Within r2SCAN+rVV10, the reaction Si-Si + HF → Si-F + H-Si of one molecule with one Si-Si bond in SiOₓ (amorphous, x = 1.5, cell formula Si<sub>44</sub>O<sub>66</sub>) (at one 2.33 Å bond picked as typical, with the attacked Si bonded to 1 O and 3 Si, and the leaving Si to 3 O and 1 Si at angles of 105°, 110° and 115° to the bond, with the molecule beside it, before it reacts) (remark: the glass is a bond-switching model) is found to have a distance between the attacked and leaving Si atoms of 2.32 angstrom, a Si–F distance (attacked atom to the molecule's F) of 2.50 angstrom, a F(molecule)–H(transferred) distance of 0.99 angstrom and an interatomic distance between the departing Si and the migrating H of 2.34 angstrom.
The reaction Si-Si + H2O → Si-OH + H-Si of one molecule with one Si-Si bond in silicon-rich hydrogenated amorphous silicon nitride (SiN:H) with 13% H (modelled as Si52N56H16) (at one 2.58 Å bond picked as typical, with the attacked Si bonded to 3 N and 1 Si, and the leaving Si to 3 N and 1 Si at angles of 100°, 117° and 123° to the bond, in the product) was studied in r2SCAN+rVV10 (remark: the glass is a bond-switching model; other bonds change too), where its distance between the attacked and leaving Si atoms equals 3.71 angstrom, its Si–O distance (attacked atom to the molecule's O) equals 1.72 angstrom, its O(molecule)–H(transferred) distance equals 1.88 angstrom and its interatomic distance between the departing Si and the migrating H equals 1.42 angstrom.
The reaction Si-Si + H2 → Si-H + H-Si of one molecule with one Si-Si bond in hydrogenated amorphous silicon, with 10% H (modelled as H12Si108) (at one 2.37 Å bond picked for a low transition state, with the attacked Si bonded to 4 Si, and the leaving Si to 4 Si at angles of 84°, 121° and 131° to the bond, in the product) was studied in r2SCAN+rVV10 (remark: a learned potential made the glass), where its distance between the attacked and leaving Si atoms equals 3.13 angstrom, its interatomic distance from the attacked Si center to the attacking H of the reacting molecule equals 1.50 angstrom, its H–H separation between the attacking and transferring atoms of the molecule equals 1.99 angstrom and its interatomic distance between the departing Si and the migrating H equals 1.48 angstrom.
The reaction Si-Si + HCl → Si-Cl + H-Si of one molecule with one Si-Si bond in amorphous hydrogenated silicon carbide (a-SiC:H) containing 42 at.% hydrogen (Si<sub>40</sub>C<sub>44</sub>H<sub>60</sub> model) (at one 2.49 Å bond picked for a low product, with the attacked Si bonded to 1 H, 2 C and 1 Si, and the leaving Si to 3 C and 1 Si at angles of 98°, 107° and 135° to the bond, in the product) was studied in r2SCAN+rVV10 (remark: the glass is a bond-switching model), where its distance between the attacked and leaving Si atoms equals 3.96 angstrom, its Si–Cl distance (attacked atom to the molecule's Cl) equals 2.06 angstrom, its Cl(molecule)–H(transferred) distance equals 2.58 angstrom and its interatomic distance between the departing Si and the migrating H equals 1.47 angstrom.